{"compound": "La-Ni-In compound La4Ni3In16", "space_group": "P4/mmm, no. 123", "method": "r²SCAN", "shear elastic modulus [GPa]": 32.5, "Young's modulus [GPa]": 83.8, "negative ratio of transverse to axial strain": 0.29, "volumetric mass density [g/cm³]": 7.73, "bulk modulus under hydrostatic loading [GPa]": 66.4, "Ranganathan–Ostoja-Starzewski anisotropy index": 0.32}
{"compound": "CrRhAl5", "space_group": "P4/mmm", "method": "r²SCAN", "optical absorption per unit volume of a small spherical particle in water between 400 and 700 nm [μm²/μm³]": 15, "optical absorption per unit volume of a small spherical particle in water between 700 and 1350 nm [μm²/μm³]": 6.1}
{"compound": "Ca5Ga2Si", "space_group": "I4/mcm", "method": "r²SCAN", "4s orbital population per Ga atom (occupied states)": 1.5, "mean energy of the filled gallium 4s states measured from the Fermi level [eV]": -5.99, "4p orbital population per Ga atom (occupied states)": 3.2, "mean energy of the filled gallium 4p states measured from the Fermi level [eV]": -1.40, "3p orbital population per Si atom (occupied states)": 4.2, "mean energy of the filled silicon 3p states measured from the Fermi level [eV]": -1.52}
{"compound": "potassium beryllium selenide (K2BeSe2)", "space_group": "Ibam, no. 72", "method": "r2SCAN+rVV10", "computed band-gap energy [eV]": 3.31}
{"compound": "SrPd2Ga2", "space_group": "I4/mmm", "method": "r²SCAN", "first-neighbor distance r(Pd–Ga) [Å]": 2.53, "first-neighbor distance r(Sr–Pd) [Å]": 3.36}
{"compound": "Hf2Ni2InSb", "space_group": "I-42d", "method": "r²SCAN", "m_e* (∥ ab) [m_e]": 0.54, "electron m* (∥ c) [m_e]": 0.61}
{"compound": "Sr3MgRu2O9", "space_group": "P21/c", "method": "r²SCAN", "atomic volume [Å³/atom]": 12.2}
{"compound": "PdRhTe3", "space_group": "Cmc21", "method": "r²SCAN", "first-neighbor distance r(Rh–Te) [Å]": 2.65, "first-neighbor distance r(Pd–Te) [Å]": 2.68}
{"compound": "potassium sodium tin sulfide (KNaSnS2)", "space_group": "C2/m, no. 12", "method": "HSE", "computed min. direct gap [eV]": 2.32, "bandgap calculated with spin–orbit coupling (SOC) [eV]": 2.31, "computed spin-orbit-corrected direct band-gap energy [eV]": 2.31}
{"compound": "Tl3CoBr5", "space_group": "I4/mcm", "method": "r2SCAN+U+rVV10", "hole eff. mass (ab plane) [m_e]": 1.2, "c-axis hole mass m_h,c [m_e]": 6.8}
{"compound": "strontium erbium sulfide (SrEr2S4)", "space_group": "Pnma, no. 62", "method": "HSE", "remark": "4f levels left out", "computed band-gap energy [eV]": 2.72, "measured": "band gap = 3.54 eV (orthorhombic)"}
{"compound": "Nb7V", "space_group": "I4/mmm", "method": "r²SCAN", "average QTAIM atomic volume of Nb [Å³]": 18.1, "average QTAIM atomic volume of V [Å³]": 14.1}